Simulation summary

Within r²SCAN+rVV10, Nb3Te4 [P63/m] is found to have a shear modulus of 41 GPa and a Young's modulus of 102 GPa. Hf2BeB3 [Pmm2, orthorhombic] was studied in r2SCAN, where its shear modulus equals 217 GPa and its Young's modulus equals 491 GPa. Within PBEsol, MgTcRuB2 [Pmc2_1, orthorhombic] is found to have a shear modulus of 118 GPa and a Young's modulus of 305 GPa. ThPt15In2Sn2 [P2/m, monoclinic] was studied in r2SCAN, where its shear modulus equals 59 GPa and its Young's modulus equals 162 GPa.